With ωB97X-D3(BJ), we obtain for the product complex of the gas-phase ligand exchange V(N(CH3)2)4 + SiH2Cl2 → V(N(CH3)2)3Cl + SiH2ClN(CH3)2 (doublet) a molar entropy at 298 K and 1 bar referenced to the isolated reactants of -152.8 J/(mol K), a sum of Hirshfeld charges on the atoms of the first reactant of 0.22 e and a spin density summed over the first reactant's atoms of 0.98. Calculations on the complex of Hf(SiCl3)I3 with SiCl3I resulting from gas-phase silyl group transfer between HfI4 and Si2Cl6 (singlet state) with ωB97X-D3(BJ) yield a molar entropy at 298 K and 1 bar referenced to the isolated reactants of -167.2 J/(mol K), a r(Hf–Cl) for the extra bond linking the two reactants of 2.65 Å, a Hf–Cl Mayer BO (additional inter-reactant bond) of 0.48 and a sum of Hirshfeld charges on the atoms of the first reactant of 0.00 e. Calculations on the reactant complex of the gas-phase abstraction Co(Me-amd)2 + H → Co(CH3NC(CH2)NCH3)(Me-amd) + H2 (quintet; Me-amd: N,N'-dimethylacetamidinate) with ωB97X-D3(BJ) yield a molar entropy at 298 K and 1 bar referenced to the isolated reactants of -58.0 J/(mol K), a sum of Hirshfeld charges on the atoms of the first reactant of -0.03 e and a spin density summed over the first reactant's atoms of 3.07. Calculations on an intermediate complex in the gas-phase oxidative addition reaction of RuH2(PF3)3 with SiH4 yielding RuH3(SiH3)(PF3)3 (singlet state, old and new bonds both present) with ωB97X-D3(BJ) yield a molar entropy at 298 K and 1 bar referenced to the isolated reactants of -163.2 J/(mol K), a r(H–Si) for the extra bond linking the two reactants of 2.03 Å and a sum of Hirshfeld charges on the atoms of the first reactant of 0.10 e. With ωB97X-D3(BJ), we obtain for the prereaction complex for the insertion MoCl4(g) + SiHCl(g) → Mo(SiHCl2)Cl3(g) (triplet multiplicity) a molar entropy at 298 K and 1 bar referenced to the isolated reactants of -156.6 J/(mol K), a r(Mo–H) for the extra bond linking the two reactants of 1.89 Å, a Mo–H Mayer BO (additional inter-reactant bond) of 0.36, a sum of Hirshfeld charges on the atoms of the first reactant of 0.04 e and a spin density summed over the first reactant's atoms of 1.97. Calculations on the reactant complex of the gas-phase abstraction Ti(CH3)2Cp2 + O → Ti(CH2)(CH3)Cp2 + OH (triplet multiplicity) with ωB97X-D3(BJ) yield a molar entropy at 298 K and 1 bar referenced to the isolated reactants of -106.9 J/(mol K), a sum of Hirshfeld charges on the atoms of the first reactant of -0.04 e and a spin density summed over the first reactant's atoms of 0.05. With ωB97X-D3(BJ), we obtain for the pre-reaction complex of the gas-phase ligand exchange TaH2(CH3)Cl2 + BH3 → TaH3Cl2 + BH2CH3 (singlet state) a molar entropy at 298 K and 1 bar referenced to the isolated reactants of -160.7 J/(mol K), a r(Ta–B) for the extra bond linking the two reactants of 2.26 Å, a Ta–B Mayer BO (additional inter-reactant bond) of 0.60, a r(Ta–H) for the extra bond linking the two reactants of 2.17 Å, a Ta–H Mayer BO (additional inter-reactant bond) of 0.22 and a r(H–B) for the extra bond linking the two reactants of 1.26 Å. Calculations on the product complex of the vapor-phase ligand redistribution Zr(CH3)F3 + Al(CH3)3 → Zr(CH3)2F2 + Al(CH3)2F (singlet state) with ωB97X-D3(BJ) yield a molar entropy at 298 K and 1 bar referenced to the isolated reactants of -156.7 J/(mol K), a r(F–Al) for the extra bond linking the two reactants of 1.83 Å, a F–Al Mayer BO (additional inter-reactant bond) of 0.56 and a sum of Hirshfeld charges on the atoms of the first reactant of -0.01 e. Calculations on the reactant complex of the gas-phase ligand exchange MoHCl3 + SiH4 → MoH2Cl2 + SiH3Cl (triplet) with ωB97X-D3(BJ) yield a molar entropy at 298 K and 1 bar referenced to the isolated reactants of -114.9 J/(mol K), a sum of Hirshfeld charges on the atoms of the first reactant of -0.04 e and a spin density summed over the first reactant's atoms of 1.98. Calculations on the product complex of the gas-phase ligand exchange TiH2CpCl + SiH4 → TiH3Cp + SiH3Cl (singlet state) with ωB97X-D3(BJ) yield a molar entropy at 298 K and 1 bar referenced to the isolated reactants of -152.9 J/(mol K), a r(Ti–Si) for the extra bond linking the two reactants of 2.45 Å, a Ti–Si Mayer BO (additional inter-reactant bond) of 0.56, a d(Ti–H) of the shorter extra bond linking the two reactants of 1.96 Å, a Ti–H Mayer bond order (shorter extra bond linking the reactants) of 0.24 and a Ti–H bond length for the longer additional bond between the two reactants of 1.99 Å. Calculations on an intermediate of the gas-phase silylation Pt(CH3)2(cod) + Si2Cl6 → Pt(SiCl3)(CH3)(cod) + SiCl3CH3 (singlet, whose only reacting bonds are the old Pt-C and the new Pt-Si; cod: 1,5-cyclooctadiene) with ωB97X-D3(BJ) yield a molar entropy at 298 K and 1 bar referenced to the isolated reactants of -217.2 J/(mol K), a r(Pt–Si) for the extra bond linking the two reactants of 2.40 Å, a Pt–Si Mayer BO (additional inter-reactant bond) of 0.78 and a sum of Hirshfeld charges on the atoms of the first reactant of 0.31 e. With ωB97X-D3(BJ), we obtain for the product complex of the gas-phase ligand exchange HfI4 + Zn(C2H5)2 → Hf(C2H5)I3 + Zn(C2H5)I (singlet) a molar entropy at 298 K and 1 bar referenced to the isolated reactants of -151.4 J/(mol K), a r(I–Zn) for the extra bond linking the two reactants of 2.63 Å, an I–Zn Mayer BO (additional inter-reactant bond) of 0.56 and a sum of Hirshfeld charges on the atoms of the first reactant of -0.04 e. Calculations on an intermediate minimum on the potential energy surface for the gas-phase ligand exchange TaH2F3 + BH3 → TaH3F2 + BH2F (singlet state, old and new bonds both present) with ωB97X-D3(BJ) yield a molar entropy at 298 K and 1 bar referenced to the isolated reactants of -154.0 J/(mol K), a r(Ta–B) for the extra bond linking the two reactants of 2.30 Å, a Ta–B Mayer BO (additional inter-reactant bond) of 0.38, a r(Ta–H) for the extra bond linking the two reactants of 2.04 Å, a Ta–H Mayer BO (additional inter-reactant bond) of 0.32 and a sum of Hirshfeld charges on the atoms of the first reactant of 0.01 e. With ωB97X-D3(BJ), we obtain for an intermediate of the gas-phase ligand exchange In(CH3)Cl2 + Al(CH3)3 → In(CH3)2Cl + Al(CH3)2Cl (singlet, with both the old and the new bonds) a molar entropy at 298 K and 1 bar referenced to the isolated reactants of -183.0 J/(mol K) and a sum of Hirshfeld charges on the atoms of the first reactant of 0.00 e. With ωB97X-D3(BJ), we obtain for the product complex of the gas-phase abstraction Ir(Me-amd)(CO)2 + O → Ir(CH3NC(CH3)NCH2)(CO)2 + OH (triplet; Me-amd: N,N'-dimethylacetamidinate) a molar entropy at 298 K and 1 bar referenced to the isolated reactants of -125.1 J/(mol K), a r(Ir–O) for the extra bond linking the two reactants of 2.10 Å, an Ir–O Mayer BO (additional inter-reactant bond) of 0.74, a sum of Hirshfeld charges on the atoms of the first reactant of 0.40 e and a spin density summed over the first reactant's atoms of 1.77. With ωB97X-D3(BJ), we obtain for the reactant complex of the gas-phase oxidative addition MoCp2 + GeH4 → MoH(GeH3)Cp2 (triplet multiplicity) a molar entropy at 298 K and 1 bar referenced to the isolated reactants of -93.7 J/(mol K), a sum of Hirshfeld charges on the atoms of the first reactant of 0.00 e and a spin density summed over the first reactant's atoms of 1.98. With ωB97X-D3(BJ), we obtain for an intermediate of the gas-phase ligand exchange Ru(acac)2(CO)2 + BH3 → RuH(acac)(CO)2 + BH2OC(CH3)(CHC(CH3)(O)) (singlet, with both the old and the new bonds; acac: acetylacetonate) a molar entropy at 298 K and 1 bar referenced to the isolated reactants of -158.6 J/(mol K), a r(Ru–B) for the extra bond linking the two reactants of 2.58 Å, a Ru–B Mayer BO (additional inter-reactant bond) of 0.25 and a sum of Hirshfeld charges on the atoms of the first reactant of 0.22 e. With ωB97X-D3(BJ), we obtain for an intermediate minimum on the potential energy surface for the gas-phase ligand exchange PtHCl(CO)2 + SiH4 → PtH2(CO)2 + SiH3Cl (S = 0, its only reacting bonds being the original Pt–Cl and the newly formed Pt–H) a molar entropy at 298 K and 1 bar referenced to the isolated reactants of -134.9 J/(mol K), a r(Pt–Si) for the extra bond linking the two reactants of 2.36 Å, a Pt–Si Mayer BO (additional inter-reactant bond) of 0.79, a r(H–Si) for the extra bond linking the two reactants of 2.50 Å, a H–Si Mayer BO (additional inter-reactant bond) of 0.13 and a sum of Hirshfeld charges on the atoms of the first reactant of 0.11 e. With ωB97X-D3(BJ), we obtain for the reactant complex of the gas-phase protolysis MoCp2Cl2 + CH3OH → Mo(CH3O)CpCl2 + CpH (singlet state) a molar entropy at 298 K and 1 bar referenced to the isolated reactants of -154.4 J/(mol K), a r(Cl–H) for the extra bond linking the two reactants of 2.21 Å, a Cl–H Mayer BO (additional inter-reactant bond) of 0.13 and a sum of Hirshfeld charges on the atoms of the first reactant of 0.06 e.